crystal & system & functional & remark & ⟨ε$_∞$⟩ \\
\hline
niobium and nitrogen co-doped monoclinic ZrO$_2$ (P21/c) with cation-site and anion-site dopant fractions of 12.5% and 6.25% respectively & σ = 0, single SQS configuration, Zr$_{28}$Nb$_4$O$_{60}$N$_4$ & LDA & not checked against measurements & 5.79 \\
monoclinic ZrO$_2$, space group P21/c & at zero stress & HSE06 & not checked against measurements & 4.52 \\
t-HfO$_2$:Sr (P42/nmc) with 3.12% Sr on the cation sublattice and 1.56% charge-compensating V_O on the O sublattice & ε$_{xx}$ = ε$_{yy}$ = -3% referred to the polar phase's (111) plane, this phase's own lowest-energy orientation, one SQS realization, Hf$_{31}$SrO$_{63}$ & PBEsol & not checked against measurements; the tetragonal cell is distorted, and is tetragonal only on average & 4.99 \\
polar orthorhombic (Pca21) Hf0.5Zr0.5O2 with V on 6.25% of the cation sites and N on 3.12% of the anion sites & stress-free, one quasi-random Hf15Zr15V2O62N2 cell & PBEsol & not checked against measurements & 5.57 \\
tetragonal (P42/nmc) ZrO2 with N on 3.12% of the anion sites and F on 3.12% of the anion sites & σ = 0, Zr$_{32}$O$_{60}$N$_2$F$_2$ supercell & HSE06 & not checked against measurements & 4.75 \\
tetragonal (P42/nmc) ZrO2 with Gd on 12.5% of the cation sites, Si on 6.25% of the cation sites and compensating vacancies on 3.12% of the O sites & stress-free, one quasi-random Zr26Gd4Si2O62 cell & r2SCAN & not checked against measurements; the tetragonal cell is distorted, and is tetragonal only on average & 4.83 \\
ZrO$_2$ in the tetragonal P42/nmc phase with 6.25% germanium substitution on the cation sublattice & ε$_{xx}$ = ε$_{yy}$ = 0% referred to the polar phase's (111) plane, this phase's own lowest-energy orientation, one SQS realization, Zr$_{30}$Ge$_2$O$_{64}$ & LDA & not checked against measurements & 5.51 \\
HfO$_2$ with the monoclinic P21/c structure and dual cation substitution by Sc (3.12%) and Nb (3.12%) & σ = 0, single SQS configuration, Hf$_{30}$ScNbO$_{64}$ & HSE06 & not checked against measurements & 4.31 \\
Y,Ti-codoped polar orthorhombic (Pca2_1) Hf$_{0.5}$Zr$_{0.5}$O$_2$ with Y on 12.5% and Ti on 6.25% of the cation sites and compensating vacancies on 3.12% of the O sites & σ = 0, single SQS configuration, Hf$_{13}$Zr$_{13}$Y$_4$Ti$_2$O$_{62}$ & PBEsol & not checked against measurements; the polar phase is strongly distorted & 5.26 \\
t-Hf$_{0.5}$Zr$_{0.5}$O$_2$:Y (P42/nmc) with 12.5% Y on the cation sublattice and 3.12% charge-compensating V_O on the O sublattice & ε$_{xx}$ = ε$_{yy}$ = +2% referred to the polar phase's (111) plane, this phase's own lowest-energy orientation, one SQS realization, Hf$_{14}$Zr$_{14}$Y$_4$O$_{62}$ & r2SCAN & not checked against measurements; the tetragonal cell is distorted, and is tetragonal only on average & 4.71 \\
tetragonal HfO$_2$ (P42/nmc) in which yttrium takes 6.25% of the metal sites by successively filling neighboring metal planes normal to the polar phase's c axis and is compensated by vacancies at 1.56% of the oxygen positions & σ = 0, Hf$_{30}$Y$_2$O$_{63}$ supercell & r2SCAN & not checked against measurements; the tetragonal cell is distorted, and is tetragonal only on average; the cell is held, and may deform if free & 4.67 \\
monoclinic (P21/c) ZrO2 with La on 12.5% of the cation sites and compensating vacancies on 3.12% of the O sites, with the dopants filling adjacent cation planes in turn, normal to the polar phase's a axis & σ = 0, Zr$_{28}$La$_4$O$_{62}$ supercell & r2SCAN+rVV10 & not checked against measurements & 4.80 \\
tetragonal (P42/nmc) Hf0.5Zr0.5O2 with Er on 18.8% of the cation sites and compensating vacancies on 4.69% of the O sites & stress-free, one quasi-random Hf13Zr13Er6O61 cell & PBEsol & not checked against measurements; the tetragonal cell is distorted, and is tetragonal only on average; nearer to cubic than to tetragonal & 5.15 \\
polar orthorhombic (Pca21) Hf0.5Zr0.5O2 with Er on 12.5% of the cation sites and compensating vacancies on 3.12% of the O sites & stress-free, one quasi-random Hf14Zr14Er4O62 cell & LDA & not checked against measurements & 5.16 \\
tetragonal polymorph of Hf$_{0.5}$Zr$_{0.5}$O$_2$ (P42/nmc) & ε$_{xx}$ = ε$_{yy}$ = -2% referred to the polar phase's (001) plane, this phase's own lowest-energy orientation, one SQS realization, Hf$_{16}$Zr$_{16}$O$_{64}$ & r2SCAN & not checked against measurements & 4.91 \\
t-Hf$_{0.5}$Zr$_{0.5}$O$_2$:Mn (P42/nmc) with 6.25% Mn on the cation sublattice and 3.12% charge-compensating V_O on the O sublattice & σ = 0, single SQS configuration, Hf$_{15}$Zr$_{15}$Mn$_2$O$_{62}$ & r2SCAN & not checked against measurements & 4.86 \\
polar o-HfO$_2$ co-doped on the cation sublattice with Y (6.25%) and Ta (6.25%) & σ = 0, single SQS configuration, Hf$_{28}$Y$_2$Ta$_2$O$_{64}$ & r2SCAN & not checked against measurements & 4.73 \\
O-deficient, Nd-doped monoclinic HfO$_2$ (P21/c), 6.25% of cation sites holding Nd and 1.56% of O sites empty for charge neutrality & σ = 0, single SQS configuration, Hf$_{30}$Nd$_2$O$_{63}$ & PBEsol & not checked against measurements & 4.92 \\
O-deficient, Ca-doped monoclinic HfO$_2$ (P21/c), 9.38% of cation sites holding Ca and 4.69% of O sites empty for charge neutrality & σ = 0, single SQS configuration, Hf$_{29}$Ca$_3$O$_{61}$ & PBEsol & not checked against measurements & 4.74 \\
polar orthorhombic (Pca21) Hf$_{0.5}$Zr$_{0.5}$O$_2$ with La on 6.25% of the cation sites and F on 3.12% of the anion sites & σ = 0, single SQS configuration, Hf$_{15}$Zr$_{15}$La$_2$O$_{62}$F$_2$ & r2SCAN+rVV10 & not checked against measurements & 4.80 \\
ZrO$_2$ with the monoclinic P21/c structure and dual cation substitution by La (3.12%) and Nb (3.12%) & σ = 0, single SQS configuration, Zr$_{30}$LaNbO$_{64}$ & r2SCAN+rVV10 & not checked against measurements & 4.95 \\
polar orthorhombic (Pca21) HfO2 with La on 6.25% of the cation sites, Gd on 6.25% of the cation sites and compensating vacancies on 3.12% of the O sites & stress-free, one quasi-random Hf28La2Gd2O62 cell & LDA & not checked against measurements & 5.06 \\
monoclinic (P21/c) ZrO2 with Al on 3.12% of the cation sites, Ga on 3.12% of the cation sites and compensating vacancies on 1.56% of the O sites & stress-free, one quasi-random Zr30AlGaO63 cell & LDA & not checked against measurements & 5.19 \\
t-ZrO$_2$:In (P42/nmc) with 6.25% In on the cation sublattice and 1.56% charge-compensating V_O on the O sublattice & ε$_{xx}$ = ε$_{yy}$ = -2% referred to the polar phase's (111) plane, this phase's own lowest-energy orientation, one SQS realization, Zr$_{30}$In$_2$O$_{63}$ & r2SCAN+rVV10 & not checked against measurements & 5.03 \\